First-principles data

cubic KCl (110) grown on cubic ErNiSb (110), lattice match 2; r2SCAN+rVV10; W_sep 1.01 J m⁻²; smallest cross-interface atomic separation 2.70 Å; interface dipole (ID) -2.32 eV
fcc Al (111) grown on rhombohedral RbLuS₂ (101̄4); r2SCAN+rVV10; smallest cross-interface atomic separation 2.37 Å; interface dipole (ID) 1.30 eV
Tl₂Ge₂O₇ [C2/m, #12]; r2SCAN; shear modulus G 35 GPa; Young's modulus E 96 GPa
P42/mnm MgF2(100) on P42/mnm ZnSb2O6(100); r2SCAN+rVV10; W_sep 2.14 J m⁻²; smallest cross-interface atomic separation 1.98 Å; interface dipole (ID) -0.121 eV
Y₃Ni₂RuAl₃ [P6̄2m, #189], partner: Mg(0001); r2SCAN; work of adhesion Wad on Mg(0001) (r2SCAN) 1.79 J m⁻²; wetting ratio Wad/2γ with Mg(0001) (r²SCAN) 1.46
In0.8125Al0.1875As/Al0.75Ga0.25As0.25Sb0.75 on In0.875Al0.125As(001); HSE06 + SOC; conduction-band offset (second layer minus the first layer) 1.05 eV; valence-band offset (first layer minus the second layer) -0.284 eV; calculated band gap of the first layer 0.676 eV; calculated band gap of the second layer 1.44 eV
TaNiB [P3̄m1, #164]; r2SCAN; volumetric mass density 11.84 g/cc; signed distance to the hull of all other phases (positive above) 396 meV per atom; E_coh per atom 6.54 eV atom⁻¹; density of states at the Fermi level 0.54 per eV per atom
MgₓZn₁₋ₓO (x = 0.125)/CdₓZn₁₋ₓO (x = 0.25) heterostructure on a (0001) Mg₀.₁₈₇₅Zn₀.₈₁₂₅O substrate; HSE06 + SOC (remark: this method failed a lab check: barrier for holes); valence-band offset (first layer minus the second layer) -0.160 eV
Pt₃Os on an a-ZrO₂ substrate; r2SCAN with HSE06 band edges (remark: a learned potential made the glass; doubtful); ΦBp 3.00 eV
CsCl-type TmTl (100) grown on cubic LiCl (100), lattice match 2; r2SCAN+rVV10; smallest cross-interface atomic separation 2.74 Å; interface dipole (ID) 1.19 eV
P42/mnm IrO2(100) on P63/mcm Zr5Si3(10-10); r2SCAN+rVV10; W_sep 7.00 J m⁻²; smallest cross-interface atomic separation 1.70 Å; V_CPD 2.54 eV
rhombohedral NiTiO₃ (0001)/hexagonal CdSe (0001)A stack; r2SCAN+rVV10 with HSE06 band edges; valence-band offset (film minus the substrate) -1.59 eV; conduction-band offset (film minus the substrate) 1.12 eV